MoCl5 adsorbed on Co(0001), with a full layer of H in fcc hollows (coverage 1.19 per nm², intact) was studied in rev-vdW-DF2 (remark: partly dissociated, with a bond stretched by over 18%), where its shortest bond from adsorbate Cl to surface Co equals 2.46 Å. Within rev-vdW-DF2, SiCl3 on Co/Si-terminated CoSi(100) with 7.7 preadsorbed O atoms/nm² (cell cross-section 1.17 nm^2) (remark: the surface itself rearranges; the layer rearranges into a lower form than its reference; the layer has a lower arrangement that the search missed) is found to have a shortest bond from adsorbate Cl to surface Co of 2.37 Å, a shortest bond from adsorbate Si to surface Co of 2.19 Å and a longest Cl-Si bond length within the adsorbate of 2.22 Å. Cl2 adsorbed on a bare CoSi2(111) slab with a Si-Co-Si surface trilayer (coverage 0.91 per nm², reacted: split into 2 × Cl (on Co and Si), 1 Cl-Cl bond opened) was studied in r2SCAN+rVV10, where its shortest bond from adsorbate Cl to surface Co equals 2.39 Å and its shortest bond from adsorbate Cl to surface Si equals 2.15 Å.